Calculated properties

formula, symmetry, method, V/N [Å³ per atom]
TaNbRu2, P4/mmm, MACE-MPA-0 (machine-learned potential), 16.2